Computed values

Task: estimate the transition-state theory on rev-vdW-DF2//r²SCAN+rVV10 result for the reaction SiH4(g) → SiH3* + H* (dissociative adsorption) at two neighbouring rebonded atoms at a step's foot (bare Si and bare Si) on clean Si(001)-2×1 with rebonded SB steps (4.73 nm² cell) (remark: r2SCAN+rVV10 missed its lab check on barriers; the steps were kept buckled, though a level form with spins is lower in some methods).
Answer: log10 of the rate coefficient in s⁻¹ for crossing the barrier out of the adsorbed state at 800 °C 11.0 and log10 of the rate coefficient in s⁻¹ for crossing the barrier out of the adsorbed state at 1000 °C 11.1

Q: What does transition-state theory on r²SCAN+rVV10 give for the reaction SiH3* → SiH2* + H* (decomposition of an adsorbed fragment; the group's H moves to a surface Si atom that is three or more bonds from its site, and its Si atom bonds to a surface Ge atom that is two bonds from its site) at the two atoms of one dimer (Si-SiH3 and Si-H) on otherwise clean Si(001)-2×1 with one Ge atom in the nearest like top site not bonded to the site (lateral cell area of 2.36 nm²) (remark: this method missed its lab check on barriers; a spin crossing wasn't calculated; a structure isn't fully relaxed)?
A: The log10(k/s⁻¹) at 400 °C is 6.5, the log10(k/s⁻¹) at 600 °C is 7.9, the log10(k/s⁻¹) at 800 °C is 8.7 and the log10(k/s⁻¹) at 1000 °C is 9.4.

Task: estimate the transition-state theory on ωB97M-V//r²SCAN+rVV10 result for the reaction O-H* + O-AlMe2* → (O)2AlMe* + CH4 (later ligand exchange; following O-H* + AlMe3 → O-AlMe2* + CH4; the grafted Al is bonded to one O and one OH of the surface) on amorphous SiO2 with 4.1 OH per nm² (1.45 nm² cell) (remark: r2SCAN+rVV10 missed its lab check on barriers; a higher saddle may lie on the way; one patch of a glass that a learned potential made).
Answer: log10(k/s⁻¹) at 100 °C 4.4, log10(k/s⁻¹) at 200 °C 6.1, log10(k/s⁻¹) at 300 °C 7.2 and log10(k/s⁻¹) at 400 °C 8.0